Na2PS3 (C2/m) was studied in PBE0, where its calculated widest gap in the density of states around E_F equals 4.607 eV and its calculated occupied-unoccupied gap equals 4.607 eV.
Within DFT (PBEsol), GaAs is found to have a lattice constant a of 5.690 Å. Experimentally, GaAs (F-43m) has a = 5.653 Å (zincblende, 300 K).
the Li2ClBr(110) surface (P4/mmm) (16.0 Å film) was studied in DFT (PBEsol), where its EA equals 1.4 eV.
Cu3AsSe4 (Fmm2) was studied in DFT (PBEsol), where its electronic density of states near the Fermi level (within about 0.4 eV) equals 0.392 states/eV per atom.
In2PAs (Pmn2_1) was studied in DFT (PBEsol), where its polycrystalline shear modulus in the Voigt-Reuss-Hill approximation equals 28.13 GPa, its Hill Young's modulus E_H equals 72.98 GPa, its ν_H equals 0.297, its hardness (Vickers, empirical estimate) equals 4.248 GPa, its aggregate compressional wave velocity V_P equals 4.324 km s⁻¹ and its polycrystalline transverse sound velocity equals 2.322 km s⁻¹.
Within DFT (LDA), a neutral V_S center (site 3 of 3) in W2S3Te (P3m1) (24-atom cell) (remark: doubtful) is found to have a total magnetization of the cell of 0.011 Bohr magnetons.
Within DFT (PBEsol), the TiO2(10-11) surface (P3_221) (7.8 Å film) is found to have a mean nearest-neighbour distance of 1.806 Å, an extent of the slab's atomic coordinates along the surface normal of 5.204 Å and a shortest interatomic distance d_min of 1.793 Å.
SnGeSi2O8 (C2) was studied in DFT (PBEsol), where its incompressibility equals 14 GPa.